Calculated properties

We ran r²SCAN + SOC on TiCoZn2 [P21/m] and found that its magnetocrystalline anisotropy constant is 0.19 MJ/m³ and its MCA energy is 0.062 meV per magnetic atom. When FeCo2AlC [P4/mmm] is calculated with r²SCAN + SOC, the magnetocrystalline anisotropy constant is 0.33 MJ/m³ and the MCA energy is 0.036 meV per magnetic atom.